Computed values

* Ni4MoTiSi9 in Cm, substitutional copper impurity at the nickel site (Cu_Ni) (site 4 of 4), 1/12 substitution: r2SCAN density of states within about 0.4 eV of the Fermi level 0.379 states/eV per atom
* SnCu3 in P6_3/mmc, substitutional gold impurity at the tin site (Au_Sn), doped with 16.7% gold: MS-B86bl density of states within about 0.4 eV of the Fermi level 0.292 states/eV per atom
* Pd2PtFe3 in Cmmm, neutral palladium-on-iron antisite defect (Pd_Fe) (next to 4 Fe, 6 Pd and 2 Pt), 36-atom simulation cell: PBEsol density of states within about 0.4 eV of the Fermi level 0.786 states/eV per atom, spin polarisation near the Fermi level -46.12 %, net spin moment of the cell 56.38 μB, largest spin moment on one atom 3.016 μB
* Ag5Pt7 in P2/m: r2SCAN+SOC density of states within about 0.4 eV of the Fermi level 0.761 states/eV per atom
* V4NiPd2 in Cmmm: r2SCAN density of states within about 0.4 eV of the Fermi level 1.066 states/eV per atom, energy of mixing from V4Ni3 and V4Pd3 in the P6/mmm structure 3.385 meV/atom
* Ti2Si3 in P63/mmc, neutral Ti vacancy, 40-atom cell: LDA density of states within about 0.4 eV of the Fermi level 0.577 states/eV per atom
* CuIrBa2 in R3m, substitutional silver impurity at the copper site (Ag_Cu), 1/7 substitution: PBEsol density of states within about 0.4 eV of the Fermi level 0.666 states/eV per atom
* Zn2Ag5Mg in I4/mcm, neutral zinc-on-magnesium antisite defect (Zn_Mg), 32-atom simulation cell: HSE06 density of states within about 0.4 eV of the Fermi level 0.237 states/eV per atom
* Cu10ZrSr in Pmmm, neutral hydrogen interstitial (H_i), 24-atom simulation cell: PBEsol density of states within about 0.4 eV of the Fermi level 0.500 states/eV per atom
* MoBa2O4 in I4/mmm: BLYP density of states within about 0.4 eV of the Fermi level 0.404 states/eV per atom
* Pt5SSe8Te in P3m1: rVV10 density of states within about 0.4 eV of the Fermi level 0.319 states/eV per atom
* Sn2Ni in Fm-3m, neutral vacancy on the tin sublattice (V_Sn), 24-atom simulation cell: LDA (remark: doubtful) density of states within about 0.4 eV of the Fermi level 0.455 states/eV per atom